DFT results

According to DFT-r2SCAN, luzonite Cu3AsS4 has a mean force-constant self-term for Cu of 69 N/m, a mean force-constant self-term for As of 206 N/m and a mean force-constant self-term for S of 136 N/m.

According to r²SCAN+rVV10, AsSe2 (C2) has a mean force-constant self-term for As of 134 N/m and a mean force-constant self-term for Se of 112 N/m.

At the r²SCAN+rVV10 level, Sr2SnS4 (Ama2) shows a mean force-constant self-term for Sr of 71 N/m, a mean force-constant self-term for Sn of 246 N/m and a mean force-constant self-term for S of 109 N/m.

According to DFT-r2SCAN, Pd(BF4)F (P4/n) has a mean force-constant self-term for Pd of 220 N/m, a mean force-constant self-term for B of 566 N/m and a mean force-constant self-term for F of 200 N/m.

At the DFT-r2SCAN level, SrMg2MoN4 (Pmn21) shows a mean force-constant self-term for Sr of 131 N/m, a mean force-constant self-term for Mg of 150 N/m, a mean force-constant self-term for Mo of 723 N/m and a mean force-constant self-term for N of 250 N/m.

According to r²SCAN+U, NiTaO4 (P2/c) has a mean force-constant self-term for Ni of 340 N/m, a mean force-constant self-term for Ta of 400 N/m and a mean force-constant self-term for O of 222 N/m.

According to DFT-r2SCAN, BaPtSi (P213) has a mean force-constant self-term for Ba of 67 N/m, a mean force-constant self-term for Pt of 152 N/m and a mean force-constant self-term for Si of 151 N/m.

At the r²SCAN+U level, ZnAlVO4 (Imma) shows a mean force-constant self-term for Zn of 170 N/m, a mean force-constant self-term for Al of 295 N/m, a mean force-constant self-term for V of 361 N/m and a mean force-constant self-term for O of 243 N/m.